## hexagonal CaNi3 (P63/mmc), neutral Ni vacancy (V_{Ni})
DFT-r2SCAN results
vacancy-induced Δμ_tot: 0.61 μB

## tetragonal Zr4NbC5 (I4/mmm), neutral C vacancy (V_{C})
DFT-r2SCAN results
vacancy-induced Δμ_tot: 0.00 μB

## Ca2Pt2Pb (Fdd2), neutral Pt vacancy
DFT-r2SCAN results
vacancy-induced Δμ_tot: 0.00 μB

## rhombohedral YZr3N4 (R-3m), neutral N vacancy (V_{N})
DFT-r2SCAN results
vacancy-induced Δμ_tot: 0.00 μB

## tetragonal Ni2TiO4 (P4122), neutral O vacancy (V_{O})
DFT-r2SCAN results
vacancy-induced Δμ_tot: 0.00 μB

## wurtzite-stannite Cu2CdGeS4 (Pmn21), neutral Cu vacancy
DFT-r2SCAN results
vacancy-induced Δμ_tot: 0.00 μB

## cubic SrVO3 (Pm-3m), neutral O vacancy
DFT-r2SCAN results
vacancy-induced Δμ_tot: 2.03 μB

## monoclinic InIrO4 (P21/c), neutral O vacancy (V_{O})
DFT-r2SCAN results
vacancy-induced Δμ_tot: 0.70 μB

## TiGeO4 (Cmcm), neutral O vacancy
DFT-r2SCAN results
vacancy-induced Δμ_tot: 0.00 μB

## orthorhombic Zr3AuN (Cmcm), neutral N vacancy (V_{N})
DFT-r2SCAN results
vacancy-induced Δμ_tot: 0.00 μB

## Th2Fe2Ge2N (C2/m), neutral N vacancy
DFT-r2SCAN results
vacancy-induced Δμ_tot: 0.05 μB

## Ag2SnTe3 (Imm2), neutral Te vacancy
r2SCAN+rVV10 results
vacancy-induced Δμ_tot: 0.00 μB

## Li2Zn2Mo3O12 (P-1), neutral Zn vacancy
r2SCAN+U results
vacancy-induced Δμ_tot: 0.00 μB

## Zr2GeN (P63/mmc), neutral N vacancy
DFT-r2SCAN results
vacancy-induced Δμ_tot: 0.00 μB

## tetragonal ordered Mg0.75Hg0.25Te (I-42m), neutral Mg vacancy (V_{Mg})
r2SCAN+rVV10 results
vacancy-induced Δμ_tot: 0.00 μB

## monoclinic AlRuO4 (P21/c), neutral Al vacancy (V_{Al})
DFT-r2SCAN results
vacancy-induced Δμ_tot: 0.00 μB

## Y4IrSi3 (Pmm2), neutral Y vacancy
DFT-r2SCAN results
vacancy-induced Δμ_tot: -1.22 μB

## rhombohedral CdAlAsSe (R3m), neutral Se vacancy (V_{Se})
r2SCAN+rVV10 results
vacancy-induced Δμ_tot: 0.00 μB

## rhombohedral Bi6SbO12 (R-3), neutral O vacancy (V_{O})
DFT-PBEsol results
vacancy-induced Δμ_tot: 0.00 μB

## Ca2Pd2Sn (C2/c), neutral Sn vacancy
DFT-r2SCAN results
vacancy-induced Δμ_tot: 0.00 μB

## orthorhombic LaHf3N5 (Cmcm), neutral N vacancy (V_{N})
DFT-r2SCAN results
vacancy-induced Δμ_tot: 0.99 μB

## hexagonal HfBeSi (P63/mmc), neutral Hf vacancy (V_{Hf})
DFT-r2SCAN results
vacancy-induced Δμ_tot: 0.00 μB

## rhombohedral Li2HfMoO6 (R3), neutral O vacancy (V_{O})
DFT-r2SCAN results
vacancy-induced Δμ_tot: 2 μB

## alpha-quartz SiO2 (P3121), neutral O vacancy (V_{O})
DFT-r2SCAN results
vacancy-induced Δμ_tot: 0.00 μB